First-principles data

With r²SCAN+rVV10, we obtain for an inhibitor layer of (dimethylamino)dimethyl(octyl)silane (bound by SiMe2(nOct)(NMe2) → SiC12H28N* + ½ H2) on bare Mo(110) (1.54 nm² cell, 0.7 molecules per nm²) a work function of 3.58 eV.
With r²SCAN, we obtain for an unsupported 0.61-nm-thick nanosheet with (111) faces, made of cubic Co1 Si2 (Fm-3m) (6-atomic-layer slab, Si-terminated on both sides, unrelaxed spacing of 0.77 Å to the subsurface Co layer, ordered Cl adlayer of 8.2 atoms/nm² on the top surface) (remark: this method missed its lab check on elements' work functions) a work function (mean of the top and bottom faces) of 4.98 eV.
Calculations on an unsupported 1.73-nm-thick nanosheet with (100) faces, made of cubic Co (Fm-3m) (10 monolayers) with GGA-PBEsol (remark: this method missed its lab check on elements' work functions) yield a work function of 4.78 eV.
With r²SCAN+rVV10, we obtain for a pseudomorphic W film on the bare Ti-terminated TiN(111) surface (2 monolayers) (remark: the slab's magnetism may be an artefact) a work function of 4.55 eV, a shortest distance from the first layer to substrate Ti of 2.74 Å, a Bader charge per atom of the first layer of -0.45 e, a magnitude of the top layer's Hirshfeld spin moment per atom of 0.00 μB and a top layer's d-band centre relative to the Fermi level of 0.15 eV.
With rev-vdW-DF2, we obtain for an adlayer of Al(CH3) on the Al-terminated (100) surface of RuAl (slab cell with a surface area of 1.07 nm²) (remark: at best metastable in rev-vdW-DF2) a work function (11.2 per nm²) of 4.48 eV.
With RPBE//r²SCAN+rVV10, we obtain for the Ru(0001) surface carrying 7.9 adsorbed chlorine atoms per nm², with no termination before adsorption (0.76 nm² slab cell) (remark: r2SCAN+rVV10 missed its lab check on level shifts) a work function of 5.19 eV and a change in work function from the unmodified surface of 0.39 eV.
Calculations on epitaxial Ag strained to the in-plane lattice of Ir(110) (2 monolayers) with r²SCAN+rVV10 yield a work function of 4.19 eV, a shortest distance from the first layer to substrate Ir of 2.84 Å, a Bader charge per atom of the first layer of 0.07 e, a magnitude of the top layer's Hirshfeld spin moment per atom of 0.00 μB and a top layer's d-band centre relative to the Fermi level of -4.30 eV.
With r²SCAN+rVV10, we obtain for clean TiN(100) (in-plane cell area 1.16 nm²) a work function of 2.79 eV.
Calculations on an adlayer of Cp on Si-terminated NiSi2(111) (1.15 nm² cell) with rev-vdW-DF2 yield a work function (0.9 per nm²) of 4.52 eV, a mean Bader charge per adsorbate (0.9 per nm²) of -0.53 e, a work function (1.7 per nm²) of 4.27 eV, a mean Bader charge per adsorbate (1.7 per nm²) of -1.06 e, a work function (2.6 per nm²) of 4.26 eV and a mean Bader charge per adsorbate (2.6 per nm²) of -1.24 e.
Calculations on the Si-terminated hexagonal MoSi2(10-11) surface with a layer of adsorbed P atoms (slab cell with a surface area of 1.07 nm²) with rev-vdW-DF2 (remark: the surface itself rearranges; at best metastable in rev-vdW-DF2; lies above a mixture of thinner and denser layers in rev-vdW-DF2) yield a work function (15.9 per nm²) of 4.65 eV and a mean Bader charge per adsorbate (15.9 per nm²) of -0.33 e.
With rev-vdW-DF2, we obtain for ethylcyclopentadienyl adsorbates on iridium (211) (slab cell with a surface area of 1.82 nm²) a work function (2.2 per nm²) of 3.84 eV, a mean Bader charge per adsorbate (2.2 per nm²) of -0.18 e, a work function (2.7 per nm²) of 3.68 eV, a mean Bader charge per adsorbate (2.7 per nm²) of -0.23 e, a work function (3.3 per nm²) of 3.66 eV and a mean Bader charge per adsorbate (3.3 per nm²) of -0.24 e.
Calculations on an inhibitor layer of 1-hexene (bound by BuCHCH2 → C6H11* + ½ H2) on Cu (111), bare (in-plane cell area 1.48 nm², areal density of 0.7 molecules/nm²) with r²SCAN+rVV10 yield a work function of 4.34 eV.
With rev-vdW-DF2, we obtain for an adlayer of dmap on Ni/Si-terminated NiSi(010) (axes b < a < c) (1.16 nm² cell, dmap: 1-dimethylamino-2-propoxide) a work function (0.9 per nm²) of 3.62 eV, a mean Bader charge per adsorbate (0.9 per nm²) of -0.83 e, a work function (1.7 per nm²) of 2.99 eV, a mean Bader charge per adsorbate (1.7 per nm²) of -0.88 e, a work function (2.6 per nm²) of 2.78 eV and a mean Bader charge per adsorbate (2.6 per nm²) of -0.86 e.
Calculations on an adlayer of N(CH3)2 on Al/Co-terminated CoAl(110) (0.91 nm² cell) with rev-vdW-DF2 yield a work function (1.1 per nm²) of 4.28 eV, a mean Bader charge per adsorbate (1.1 per nm²) of -0.67 e, a work function (2.2 per nm²) of 3.79 eV, a mean Bader charge per adsorbate (2.2 per nm²) of -0.69 e, a work function (3.3 per nm²) of 3.53 eV and a mean Bader charge per adsorbate (3.3 per nm²) of -0.70 e.
With r²SCAN+rVV10, we obtain for initially bare Ag(111), after adsorbing 10.4 I per nm² (0.86 nm² cell) (remark: a rebuilt layer, which a real surface needn't reach; this method missed its lab check on level shifts) a work function of 5.50 eV and a change in work function from the unmodified surface of 1.00 eV.
Calculations on an adlayer of dmap on Al/Ni-terminated NiAl(110) (0.94 nm² cell, dmap: 1-dimethylamino-2-propoxide) with rev-vdW-DF2 yield a work function (1.1 per nm²) of 3.23 eV, a mean Bader charge per adsorbate (1.1 per nm²) of -0.97 e, a work function (2.1 per nm²) of 2.98 eV, a mean Bader charge per adsorbate (2.1 per nm²) of -0.91 e, a work function (3.2 per nm²) of 3.23 eV and a mean Bader charge per adsorbate (3.2 per nm²) of -0.88 e.
Calculations on a free-standing 0.81 nm diameter [111] nanowire of RhAl (Pm-3m) (20 atoms per repeat, as Al10Rh10) with PBEsol on rescaled r²SCAN geometries (remark: this method missed its lab check on elements' work functions) yield a work function of 4.49 eV.
With rev-vdW-DF2, we obtain for the CO(ads) layer on HfSi(210) (Si-term., b < c < a) (slab cell with a surface area of 1.07 nm²) a work function (7.5 per nm²) of 5.46 eV, a mean Bader charge per adsorbate (7.5 per nm²) of -0.31 e, a work function (9.4 per nm²) of 5.68 eV, a mean Bader charge per adsorbate (9.4 per nm²) of -0.32 e, a work function (11.2 per nm²) of 5.90 eV and a mean Bader charge per adsorbate (11.2 per nm²) of -0.34 e.
With r²SCAN+rVV10, we obtain for epitaxial V strained to the in-plane lattice of Rh(100) (3 monolayers) a work function of 3.83 eV, a shortest distance from the first layer to substrate Rh of 2.56 Å, a magnitude of the top layer's Hirshfeld spin moment per atom of 1.78 μB and a top layer's d-band centre relative to the Fermi level of 0.51 eV.
With rev-vdW-DF2//r²SCAN+rVV10, we obtain for the Al(110) surface carrying 2.2 adsorbed hydrogen atoms per nm², with no termination before adsorption (0.90 nm² slab cell) (remark: r2SCAN+rVV10 missed its lab check on level shifts) a work function of 4.63 eV and a change in work function from the unmodified surface of 0.37 eV.
With rev-vdW-DF2, we obtain for CH3O on CoSi(100) with mixed Co/Si termination (slab cell with a surface area of 1.17 nm²) (remark: the surface itself rearranges; at best metastable in rev-vdW-DF2) a work function (8.5 per nm²) of 3.32 eV, a mean Bader charge per adsorbate (8.5 per nm²) of -0.79 e, a work function (10.2 per nm²) of 3.10 eV, a mean Bader charge per adsorbate (10.2 per nm²) of -0.79 e, a work function (11.1 per nm²) of 3.00 eV and a mean Bader charge per adsorbate (11.1 per nm²) of -0.80 e.
Calculations on HCOO overlayer on Ni(111) (slab cell with a surface area of 0.85 nm²) with rev-vdW-DF2 yield a work function (1.2 per nm²) of 5.04 eV, a mean Bader charge per adsorbate (1.2 per nm²) of -0.59 e, a work function (2.4 per nm²) of 4.80 eV, a mean Bader charge per adsorbate (2.4 per nm²) of -0.60 e, a work function (3.5 per nm²) of 4.59 eV and a mean Bader charge per adsorbate (3.5 per nm²) of -0.59 e.
With RPBE on rescaled r²SCAN geometries, we obtain for a freestanding 0.62-nm-diameter nanowire oriented along the [110] direction of tetragonal Al2 Cu1 (I4/mcm) (18 atoms per unit cell, composition Al12Cu6) (remark: this method missed its lab check on elements' work functions; run without spin, though it may be magnetic) a work function of 4.10 eV.
With rev-vdW-DF2, we obtain for the NH adlayer on the N-terminated ε-TaN(10-11) surface (slab cell with a surface area of 1.12 nm²) (remark: the surface itself rearranges; a forced packing, past saturation) a work function (16.1 per nm²) of 3.95 eV, a mean Bader charge per adsorbate (16.1 per nm²) of -0.76 e, a work function (17.0 per nm²) of 4.15 eV and a mean Bader charge per adsorbate (17.0 per nm²) of -0.75 e.
With rev-vdW-DF2, we obtain for C overlayer of adatoms on Si-terminated TaSi2(10-12) (slab cell with a surface area of 1.53 nm²) (remark: the surface itself rearranges) a work function (5.9 per nm²) of 4.85 eV, a mean Bader charge per adsorbate (5.9 per nm²) of -1.95 e, a work function (10.5 per nm²) of 4.53 eV and a mean Bader charge per adsorbate (10.5 per nm²) of -2.07 e.
With RPBE on rescaled r²SCAN geometries, we obtain for a free-standing 0.62 nm diameter [100] nanowire of NbAs (I41md) (6 atoms per repeat, as Nb3As3) (remark: this method missed its lab check on elements' work functions) a work function of 4.13 eV.
Calculations on an adlayer of AlCl on the Al-terminated (110) surface of Al3Ti (slab cell with a surface area of 1.4 nm²) with rev-vdW-DF2 (remark: at best metastable in rev-vdW-DF2; lies above a mixture of thinner and denser layers in rev-vdW-DF2) yield a work function (4.3 per nm²) of 5.13 eV and a mean Bader charge per adsorbate (4.3 per nm²) of -0.26 e.
With r²SCAN+rVV10, we obtain for a coherent epitaxial Cu layer on clean TiN(100) (3 monolayers) a work function of 4.53 eV, a shortest distance from the first layer to substrate N of 1.95 Å, a Bader charge per atom of the first layer of 0.02 e, a magnitude of the top layer's Hirshfeld spin moment per atom of 0.00 μB and a top layer's d-band centre relative to the Fermi level of -2.24 eV.
Calculations on atomic H adlayer on Si-terminated tetragonal WSi2(112) (slab cell with a surface area of 1.24 nm²) with rev-vdW-DF2 yield a work function (0.8 per nm²) of 4.63 eV, a mean Bader charge per adsorbate (0.8 per nm²) of -0.62 e, a work function (2.4 per nm²) of 4.68 eV, a mean Bader charge per adsorbate (2.4 per nm²) of -0.62 e, a work function (4.8 per nm²) of 4.77 eV and a mean Bader charge per adsorbate (4.8 per nm²) of -0.57 e.
Calculations on a freestanding 0.42-nm-diameter nanowire oriented along the [111] direction of cubic Mo3 Si1 (Pm-3n) (8 atoms per unit cell, composition Mo6Si2) with RPBE on rescaled r²SCAN geometries (remark: this method missed its lab check on elements' work functions; partly reconstructed from the ideal cut; counted from a Fermi level inside its gap) yield a work function of 3.88 eV.
Calculations on the Pt(111) surface carrying 7.5 adsorbed chlorine atoms per nm², with no termination before adsorption (0.80 nm² slab cell) with r²SCAN+rVV10 (remark: r2SCAN+rVV10's magnetism here may be an artefact; this method missed its lab check on level shifts) yield a work function of 5.95 eV and a change in work function from the unmodified surface of 0.16 eV.
Calculations on epitaxial W strained to the in-plane lattice of V(100) (3 monolayers) with r²SCAN+rVV10 (remark: the slab's magnetism may be an artefact) yield a work function of 4.40 eV, a shortest distance from the first layer to substrate V of 2.62 Å, a Bader charge per atom of the first layer of -0.43 e, a magnitude of the top layer's Hirshfeld spin moment per atom of 0.41 μB and a top layer's d-band centre relative to the Fermi level of 0.13 eV.